DFT results

Compound, Space group, Case, Functional, Result
Ba3In2O4S2, I4/mmm, "(101) surface, 12.7 Å film", r2SCAN+D3(BJ)-ATM, electron affinity (EA) 3.9 eV
GaAl3As4, P3m1, "neutral As vacancy defect (site 4 of 8), 64-atom cell", DFT (r2SCAN), average outward movement of the atoms coordinating the defect site -0.167 Å; largest displacement of a host atom 0.520 Å